{"formula": "intermetallic RhIn3", "sg": "P42/mnm, No. 136", "case": "r2SCAN-optimized geometry", "xc": "LAK + Boltzmann transport with a constant mean free path", "remark": "the same calculation in r2SCAN missed its lab check; a component's sign depends on the scattering that is assumed", "low-field Hall coefficient R_0 for H ∥ a at T = 295 K [×10⁻¹⁰ m³/C]": 4.94, "ordinary weak-field Hall coefficient at 295 K with the field along the c axis (negative for electron-like carriers) [×10⁻¹⁰ m³/C]": -19.2, "directional mean of the ordinary Hall coefficient for ω_cτ ≪ 1 at 295 K (R_H < 0 for electrons) [×10⁻¹⁰ m³/C]": -3.10}
{"formula": "B2 ScRu", "sg": "Pm-3m", "case": "r2SCAN structure", "xc": "PBEsol + Boltzmann transport with a constant relaxation time", "remark": "the same calculation in r2SCAN missed its lab check on Hall coefficients for a constant mean free path", "ordinary low-field Hall coefficient R_H at 295 K (negative for electrons) [×10⁻¹⁰ m³/C]": 0.458}
{"formula": "intermetallic Zr5Pt3", "sg": "P63/mcm, No. 193", "case": "r2SCAN-optimized geometry", "xc": "LAK + Boltzmann transport with a constant mean free path", "remark": "the same calculation in r2SCAN missed its lab check; may not be converged; so anisotropic that a polycrystal's value can lie far from the mean", "low-field Hall coefficient R_0 for H ∥ a at T = 295 K [×10⁻¹⁰ m³/C]": 2.29, "ordinary weak-field Hall coefficient at 295 K with the field along the c axis (negative for electron-like carriers) [×10⁻¹⁰ m³/C]": 6.01, "directional mean of the ordinary Hall coefficient for ω_cτ ≪ 1 at 295 K (R_H < 0 for electrons) [×10⁻¹⁰ m³/C]": 3.53}
{"formula": "LaNi2B2C", "sg": "I4/mmm, No. 139", "case": "r2SCAN-optimized geometry", "xc": "LAK + Boltzmann transport with a constant relaxation time", "remark": "the same calculation in r2SCAN missed its lab check on Hall coefficients for a constant mean free path; a component's sign depends on the scattering that is assumed", "low-field Hall coefficient R_0 for H ∥ a at T = 295 K [×10⁻¹⁰ m³/C]": -0.998, "ordinary weak-field Hall coefficient at 295 K with the field along the c axis (negative for electron-like carriers) [×10⁻¹⁰ m³/C]": -0.417, "directional mean of the ordinary Hall coefficient for ω_cτ ≪ 1 at 295 K (R_H < 0 for electrons) [×10⁻¹⁰ m³/C]": -0.804}
{"formula": "PbTaSe2 (lead tantalum selenide)", "sg": "P-6m2, No. 187", "case": "r2SCAN-optimized geometry", "xc": "HSE06 + Boltzmann transport with a constant relaxation time", "remark": "the same calculation in r2SCAN missed its lab check on Hall coefficients for a constant mean free path; the lattice has imaginary phonons at 295 K in one or more functionals; a component's sign depends on the scattering that is assumed; so anisotropic that a polycrystal's value can lie far from the mean", "low-field Hall coefficient R_0 for H ∥ a at T = 295 K [×10⁻¹⁰ m³/C]": 1.77, "ordinary weak-field Hall coefficient at 295 K with the field along the c axis (negative for electron-like carriers) [×10⁻¹⁰ m³/C]": -0.678, "directional mean of the ordinary Hall coefficient for ω_cτ ≪ 1 at 295 K (R_H < 0 for electrons) [×10⁻¹⁰ m³/C]": 0.955}
{"formula": "Sc4Ir7Ge6", "sg": "Im-3m", "case": "r2SCAN structure", "xc": "r²SCAN + Boltzmann transport with a constant relaxation time", "remark": "this method missed its lab check on Hall coefficients for a constant mean free path", "ordinary low-field Hall coefficient R_H at 295 K (negative for electrons) [×10⁻¹⁰ m³/C]": -2.56}
{"formula": "V3CP", "sg": "Cmcm, No. 63", "case": "DFT-r2SCAN optimised structure, a_0 < c_0 < b_0", "xc": "r²SCAN + Boltzmann transport with a constant mean free path", "remark": "this method missed its lab check; so anisotropic that a polycrystal's value can lie far from the mean", "low-field Hall coefficient R_0 for H ∥ a at T = 295 K [×10⁻¹⁰ m³/C]": -4.23, "ordinary low-field Hall coefficient R_H for B ∥ b at 295 K (negative for electrons) [×10⁻¹⁰ m³/C]": -1.22, "ordinary weak-field Hall coefficient at 295 K with the field along the c axis (negative for electron-like carriers) [×10⁻¹⁰ m³/C]": -0.674, "directional mean of the ordinary Hall coefficient for ω_cτ ≪ 1 at 295 K (R_H < 0 for electrons) [×10⁻¹⁰ m³/C]": -2.04}
{"formula": "RhBi2", "sg": "P-1", "case": "r2SCAN structure, axes a < b < c", "xc": "LAK + Boltzmann transport with a constant mean free path", "remark": "the same calculation in r2SCAN missed its lab check; without dispersion, so weakly bound layers or chains may lie too far apart; a component's sign depends on the scattering that is assumed", "directional mean of the ordinary Hall coefficient for ω_cτ ≪ 1 at 295 K (R_H < 0 for electrons) [×10⁻¹⁰ m³/C]": 13.3}